DFT results

At the DFT-HSE06 level, hydrogen interstitial (H_i) in low-density amorphous InGaZnO4, density 5.53 g/cc (averaged over 6 sites, each with 2 In neighbours) (remark: a learned potential made the glass; not checked against measurements; in r2SCAN it would probably ionise first at some sites) shows a lowest single-jump barrier, M–H → M′–H, charge -1 of 0.96 eV.